DFT results

r²SCAN+D3(BJ) run on Ca2Ti2SnSiO10 [C2, No. 5], +0.75% equibiaxial strain in (010) finished: mean atomic volume = 12.4 Å³/atom
HSE06 run on Ge3Sb2Se2Te4 [R3m, No. 160] finished: theoretical Eg (direct) = 0.357 eV
SOGGA run on Ga2Al4P3Sb3 [P-4m2, No. 115] finished: mean atomic volume = 24.2 Å³/atom
LAK run on AlSnO3 [P-31m, No. 162] finished: directionally averaged hole effective mass (harmonic mean) = 0.573 m₀
r²SCAN run on BaPtGa [P4/nmm, No. 129] finished: lowest optical-branch frequency at the BZ center (negative for an imaginary mode) = -36.71 cm⁻¹
GGA-PBEsol run on Mg2CdHgSe4 [I-4, No. 82] finished: K0 = 49 GPa
r²SCAN run on Ca2AlGa3Te8 [Pm, No. 6] finished: average electron effective mass = 0.27 m₀
GGA-PBEsol run on wurtzite BeS (remark: without LO-TO splitting) finished: highest optical phonon frequency at Γ = 611 cm⁻¹
HSE06 run on V5RuSi2 [P-4m2] (remark: without LO-TO splitting) finished: highest optical phonon frequency at Γ = 397 cm⁻¹
HSE06 run on ScInAl2N4 [R3m], +1.5% biaxial strain in the (0001) plane, other dimensions held finished: theoretical Eg (direct) = 3.678 eV
r²SCAN run on Hf3TiCN3 [Immm, No. 71] finished: intrinsic resistivity at 300 K = 18.0 μΩ·cm
r²SCAN run on In3PS3 [Cm, No. 8], lattice parameters set to In3AsS3 values (remark: without LO-TO splitting) finished: highest optical phonon frequency at Γ = 347 cm⁻¹
PET-OMat-S (machine-learned potential) run on SrAg4Sb2 [R-3m, No. 166] finished: lowest optical-branch frequency at the BZ center (negative for an imaginary mode) = 43.60 cm⁻¹
r²SCAN run on LaAg3Au [Imm2, No. 44] finished: theoretical density = 10.05 g/cc, avg. NN distance rNN = 2.751 Å, lattice parameter a = 4.934 Å, b-axis lattice constant = 6.660 Å, c-axis length = 6.633 Å, average nearest-neighbor distance around Au (CN = 9) = 2.996 Å
PET-OMAD-S (machine-learned potential) run on HfW2TiO8 [Cmmm, No. 65] finished: lowest optical-branch frequency at the BZ center (negative for an imaginary mode) = 77.03 cm⁻¹
r²SCAN run on LiRh2Ga [Fm-3m, No. 225] finished: lowest optical-branch frequency at the BZ center (negative for an imaginary mode) = 164.6 cm⁻¹
HSE06 run on VAu5 [P2/m, No. 10], +1.5% equibiaxial strain in (001) finished: mean atomic volume = 17.6 Å³/atom
HSE06 run on Rh2Al3 [P-3m1], on the lattice of Pt2Al3 finished: theoretical band gap Eg = 0.00 eV
r²SCAN run on TaVGa2 [Amm2, No. 38], +1.6% equibiaxial strain in (001) finished: density of electronic states g(E) within roughly 0.2 eV on either side of the Fermi level = 0.334 states/eV per atom, avg. Fermi velocity vF = 3.349 10⁵ m/s
BEEF-vdW run on Ti3MoCuNi [I4/mmm], +2% biaxial strain in the (110) plane finished: density of electronic states g(E) within roughly 0.4 eV on either side of the Fermi level = 1.192 states/eV per atom, strain-induced change in total energy = 5.487 meV atom⁻¹, mean in-plane stress (negative in compression) = 3.174 GPa
MACE-MPA-0 (machine-learned potential) run on Mg2NiSi [P63/mmc] finished: E_form = -0.28 eV atom⁻¹
GGA-PBEsol run on rock-salt SrS [Fm-3m, No. 225], uniaxially strained by +1.6% along [111], zero transverse strain finished: theoretical band gap Eg = 2.31 eV [experimental value: unstrained SrS (face-centred cubic, Fm-3m): band gap 4.3 eV]
MGGAC run on BaSrTe2 [P4/mmm], +2% uniaxial strain along [001], other dimensions held finished: theoretical band gap Eg = 2.49 eV
r²SCAN run on K2Mg2Si2O7 [P-31m, No. 162] finished: E_form = -2.86 eV atom⁻¹